| compound | symmetry | case | theory | remark | result |
|---|---|---|---|---|---|
| Ag$_2$CdSSe$_3$Sn | Cm | I$_{Se}$ center (site 2 of 2), 1 of 12 replaced | HSE06 | doubtful: a missing or small moment may come from starting with too little spin, or none | calculated widest DOS gap near the Fermi level E$_F$ 0.571 eV; calculated energy of the lowest unoccupied state relative to the highest occupied state 0.000 eV |
| ordered Hf$_{0.75}$Zr$_{0.25}$C | P4/mmm | - | r2SCAN+rVV10+SOC | - | DOS within ~0.4 eV of E$_F$ 0.125 states/eV per atom |
| ordered ScTe$_{0.25}$Se$_{0.75}$ | Pmmm | neutral Vac$_{Se}$ center (site 1 of 2), 32-atom supercell, referenced to the pure elements | HSE06 | doubtful: it includes the strain energy of another functional's geometry | defect formation energy 3.84 eV |
| Ni2AuCu8 | - | (001) film, about 11 Å thick (on the ordered crystal's own axes), with Pt for the outermost Cu | PBEsol | - | DOS within ~0.2 eV of E$_F$ 0.647 states/eV per atom |
| C$_4$GeSi$_4$Sn | Cm | - | rev-vdW-DF2 | - | DOS within ~0.4 eV of E$_F$ 0.108 states/eV per atom |
| AsScSr | P4/nmm | - | PET-OMAD-S (machine-learned potential) | doubtful: it relaxed to a cell whose proportions differ from the given one's by over 8% | V/N 26.6 Å³ per atom |
| C$_5$Hf$_3$NbV (010) | Imm2 | d$_{slab}$ = 4.5 Å | r²SCAN | - | average nearest-neighbour interatomic distance 2.138 Å; height difference between the highest and lowest nuclei in the film 2.739 Å; minimum nearest-neighbour distance 1.978 Å |
| Ge$_{11}$Sn | C222 | neutral Vac$_{Ge}$ center (site 1 of 5), 24-atom supercell | GFN1-xTB (tight binding) | - | DOS within ~0.4 eV of E$_F$ 0.324 states/eV per atom |
| AuGa$_4$Pt$_3$Y$_2$ | P$\bar{4}$m2 | neutral Vac$_{Pt}$ center (5-fold site), 30-atom supercell | r²SCAN | - | mean outward displacement of first-shell atoms from the defect site -0.191 Å; maximum displacement of a host atom from its unrelaxed position 0.202 Å |
| Ag$_2$GeHgSSe$_3$ | Cm | - | PBEsol | - | G$_{VRH}$ 14.89 GPa; Hill Young's modulus E$_H$ 40.79 GPa; polycrystalline Poisson's ratio ν (Hill average) 0.370; v$_L$ (polycrystal) 3.376 km/s; aggregate shear-wave velocity V$_S$ 1.534 km/s; Debye temperature from elastic constants 176.4 K |
| Au$_2$Ba$_3$CuMg$_3$ | P$\bar{6}$2m | - | PBEsol | - | V/N 28.0 Å³ per atom |
| AgAuCl$_4$ | - | 2D form | PBEsol | - | E$_{vac}$ − E$_{VBM}$ 6.59 eV |
| tetragonal BCr$_2$ | - | Cu$_{Cr}$ center, 1 of 16 replaced | r²SCAN | - | DOS within ~0.4 eV of E$_F$ 0.708 states/eV per atom |
| Au$_2$Cu$_{13}$ (100) | P$\bar{1}$ | d$_{slab}$ = 10.7 Å | PBEsol | - | γ$_{surf}$ 1.83 J/m2 |
| Hf$_5$Sb$_2$Sn | I4/mcm | - | r²SCAN | - | a 11.02 Å; lattice parameter c 5.667 Å; density 12.11 g/cm^3; average nearest-neighbour interatomic distance 2.897 Å; minimum nearest-neighbour distance 2.833 Å |
| CrIr$_2$Zn | P4/mmm | - | LDA | - | DOS within ~0.2 eV of E$_F$ 0.669 states/eV per atom; average v$_F$ 4.955 10⁵ m/s |